{"formula": "rock-salt NbC", "sg": "Fm-3m", "case": "on the lattice of NbN", "xc": "r²SCAN", "mean distance to the nearest neighbour [Å]": 2.206, "mean distance from the C site to its 6 nearest neighbours [Å]": 2.206}
{"formula": "SnSTe", "case": "atomically thin sheet", "xc": "GGA-PBE", "mean distance to the nearest neighbour [Å]": 2.743, "height between the outermost atoms [Å]": 3.771, "lattice constant a [Å]": 3.858, "lattice constant b [Å]": 6.820, "mean distance from the Sn site to its first shell of neighbours [Å]": 2.648}
{"formula": "GaAl3O6", "sg": "R3", "case": "+1.5% biaxial strain in the (0001) plane, other dimensions held", "xc": "DFT-LDA", "mean distance to the nearest neighbour [Å]": 1.876, "shortest distance from Al to its first shell of neighbours [Å]": 1.870, "longest distance from Al to its first shell of neighbours [Å]": 1.984}
{"formula": "Ga3Al3N2P4", "sg": "Cm", "case": "+1.6% biaxial strain in the (010) plane, other dimensions held", "xc": "DFT-LDA", "mean distance to the nearest neighbour [Å]": 2.114, "shortest distance from P to its first shell of neighbours [Å]": 2.264, "longest distance from P to its first shell of neighbours [Å]": 2.470}
{"formula": "RuSi2", "sg": "No. 225", "case": "same cell size and shape as NiSi2", "xc": "DFT-LDA", "mean distance to the nearest neighbour [Å]": 2.319, "mean distance from the Ru site to its 8 nearest neighbours [Å]": 2.319}
{"formula": "ordered In0.75Ga0.25N", "sg": "No. 6", "case": "under +1.2% shear between [010] and [100]", "xc": "r²SCAN", "mean distance to the nearest neighbour [Å]": 2.054, "shortest distance from Ga to its first shell of neighbours [Å]": 1.951, "longest distance from Ga to its first shell of neighbours [Å]": 2.040}
{"formula": "ZrSn3S4Se4", "case": "atomically thin sheet", "xc": "GGA-PBE", "mean distance to the nearest neighbour [Å]": 2.637, "height between the outermost atoms [Å]": 3.430, "lattice constant a [Å]": 3.767, "lattice constant b [Å]": 13.14, "mean distance from the Zr site to its 6 nearest neighbours [Å]": 2.660}
{"formula": "yttrium nickel borocarbide", "sg": "No. 139", "case": "uniaxial ε_[001] = -3%, ε_⊥ = 0", "xc": "GGA-PBE", "mean distance to the nearest neighbour [Å]": 1.844, "shortest distance from Y to its first shell of neighbours [Å]": 2.507, "longest distance from Y to its first shell of neighbours [Å]": 2.507}
{"formula": "MnCrGa2", "sg": "No. 225", "case": "under +0.75% shear between [110] and [001]", "xc": "DFT-LDA", "mean distance to the nearest neighbour [Å]": 2.518, "shortest distance from Cr to its first shell of neighbours [Å]": 2.519, "longest distance from Cr to its first shell of neighbours [Å]": 2.536}
{"formula": "ordered Ge1.5Si1.5N4", "sg": "No. 146", "case": "under +1.5% shear between [0001] and [11-20]", "xc": "GGA-PBEsol", "mean distance to the nearest neighbour [Å]": 1.765, "shortest distance from Si to its first shell of neighbours [Å]": 1.731, "longest distance from Si to its first shell of neighbours [Å]": 1.788}
{"formula": "ordered Ti0.5Hf0.5Si2", "sg": "No. 22", "case": "same cell size and shape as TiNbSi4", "xc": "GGA-PBEsol", "mean distance to the nearest neighbour [Å]": 2.535, "mean distance from the Hf site to its 10 nearest neighbours [Å]": 2.681}
{"formula": "HfWNb2O8", "sg": "No. 35", "case": "same cell size and shape as HfWTi2O8", "xc": "GGA-PBEsol", "mean distance to the nearest neighbour [Å]": 1.961, "mean distance from the Nb site to its 6 nearest neighbours [Å]": 2.018}